Formula, Symmetry, Case, Theory, Remark, Result
p(2×2) asymmetric-dimer phase of bare Ge(100), -, "band of the symmetric C-H stretch of CH3 bonded to N (the lower in wavenumber of 2 such; one mode per cell) at the reacting site after the step Hf(NEtMe)4 → Hf(NEtMe)3* + NEtMe*, 1.3 nm² cell", rev-vdW-DF2, the product may have lower forms, vibrational frequency in the harmonic approximation 2851 cm^-1
amorphous InGaZnO4 surface model (OH coverage = 6.9 nm⁻²), -, "loss peak (mostly the antisymmetric C-H stretch of CH3 bonded to N; the higher in wavenumber of 2 such) in the infrared difference spectrum (after less before, reacting groups only, field normal to the surface, 20 cm-1 line width) of the step O-H* + O-SiMe2(NMe2)* → (O)2SiMe2* + HNMe2 (earlier: SiMe2(NMe2)2 binds at O-H and loses NMe2 as HNMe2), 1.2 nm² cell", r2SCAN+rVV10, "such values missed their lab check in r2SCAN+rVV10; one small patch, and a learned potential made the glass; the product may have lower forms", vibrational frequency in the harmonic approximation 3110 cm^-1
α-cristobalite SiO2(101) surface with 4.9 single silanol groups per nm², -, "band of the C-C stretch of CH3 bonded to C (mixed with the Si-O stretch of O bonded to C and Si; O-C stretch of CH2 bonded to C and O; one mode per cell) at the reacting site after the step O-H* + SiMe3(OEt) → O-SiMe2(OEt)* + CH4, 1.6 nm² cell", PBEsol, such values missed their lab check in r2SCAN+rVV10; the product may have lower forms, vibrational frequency in the harmonic approximation 921 cm^-1
β-Si3N4(0001) with 6.0 NH2 and 6.0 NH per nm², -, "band of the Si-N stretch of NH2 bonded to Hf and Si (3 modes per cell) at the reacting site before the step N-H* + N-Hf(NH2)3* → (N)2Hf(NH2)2* + NH3 (earlier: HfCl4 binds at N-H and loses Cl as HCl, then NH3 replaces the grafted group's Cl with NH2, releasing HCl (three times)), 1.5 nm² cell", PBEsol, such values missed their lab check in r2SCAN+rVV10, intensity-weighted average harmonic wavenumber 777 cm^-1
hydroxylated α-Al2O3(0001) surface with 15.3 bridging OH groups per nm², -, "band of the Al-O stretch of OH bonded to two Al (mixed with the Al-O stretch of OH bonded to two Al and Ru; one mode per cell) at the reacting site after the step O-H* + Ru(EtCp)2 → O-Ru(EtCp)* + EtCpH, 1.4 nm² cell", r2SCAN+rVV10, "such values missed their lab check in r2SCAN+rVV10; the product may have lower forms; less sure, as it couples to atoms that were held", vibrational frequency in the harmonic approximation 626 cm^-1
"Ru(0001), with a quarter layer of O in hcp hollows (2×2)", -, "band of the C-C stretch of CH bonded to two C and Ru (mixed with the bend of CH bonded to two C and Ru; the highest in wavenumber of 4 such; 2 modes per cell) at the reacting site after the step RuCp2 → Ru(C5H5)* + C5H5*, 1.0 nm² cell", r2SCAN+rVV10, such values missed their lab check in r2SCAN+rVV10; the product may have lower forms, intensity-weighted average harmonic wavenumber 1371 cm^-1; harmonic frequency with H replaced by D 1344 cm^-1
amorphous HfO2 with 6.7 OH per nm², -, "band of the bend of OH bonded to two Hf (the 2nd highest in wavenumber of 6 such; 2 modes per cell), 1.2 nm² cell", rev-vdW-DF2, "such values missed their lab check in r2SCAN+rVV10; one small patch, and a learned potential made the glass", intensity-weighted average harmonic wavenumber 938 cm^-1
GaN (gallium nitride), -, "Si at the Ga position adjacent to Mn at the Ga position, charge 0, Cs symmetry, local vibrational mode: the 2nd highest of 8", HSE06 at r2SCAN's lattice, may lie within the host's longitudinal optical band, vibrational frequency in the harmonic approximation 781 cm^-1
ordered Hf0.5Zr0.5O2, #7, "Si at the Hf position adjacent to Ga at the Hf position, polar orthorhombic phase, Hf and Zr in alternate (001) planes, charge -1, C1 symmetry, local vibrational mode: the highest of 3, mainly a stretch of O-Si", PBEsol at r2SCAN's lattice, "its lab check passed, but had no case like this", vibrational frequency in the harmonic approximation 876 cm^-1
otherwise H-covered Si(001)-2×1, -, "band of the antisymmetric Si-H stretch of SiH3 bonded to Si (2 modes per cell) at the reacting site after the step SiH3CH3(g) → SiH3* + CH3* (at the two atoms of one dimer (bare Si and bare Si)), 2.4 nm² cell", PBEsol, the product may have lower forms, intensity-weighted average harmonic wavenumber 2141 cm^-1
Mo(110) with no preadsorbed species, -, "band of the skeletal bend at CH bonded to two C and two Mo (mixed with the Mo-C stretch of CH bonded to two C and Mo; the lower in wavenumber of 2 such; 2 modes per cell) at the reacting site after the step aniline → NHPh* + H* (aniline dissociates at a bond to H), 1.1 nm² cell", PBEsol, such values missed their lab check in r2SCAN+rVV10; the product may have lower forms, intensity-weighted average harmonic wavenumber 511 cm^-1
"iridium(111) carrying a quarter monolayer of oxygen in fcc hollows, (2×2)", -, "band of the skeletal bend at CH bonded to two C and Ru (mixed with the bend of CH bonded to two C and Ru; skeletal bend at Ru bonded to 10 C; the higher in wavenumber of 2 such; one mode per cell) at the reacting site after the step RuCp2 → C10H9Ru* + H* (RuCp2 dissociates at a C-H bond of a ring), 1.0 nm² cell", rev-vdW-DF2, such values missed their lab check in r2SCAN+rVV10; the product may have lower forms, vibrational frequency in the harmonic approximation 796 cm^-1
zinc-blende ZnSe, F-43m, "Li on Zn's site, charge -1, Td symmetry, local vibrational mode: the only one, 3-fold degenerate", PBEsol at r2SCAN's lattice, -, vibrational wavenumber in the harmonic approximation using a cell with 64 sites and a single k point 364 cm^-1